DFT results

r²SCAN+rVV10 predicts that C5H4Cl2Cu3N3 in P21/m has an electrons per atom (filled shells, H 1s) of 0.6, a band centre from the valence band top (filled shells, H 1s) of -7.35 eV, an electrons per atom (filled shells, Cl 3p) of 5.6 and a band centre from the valence band top (filled shells, Cl 3p) of -4.13 eV.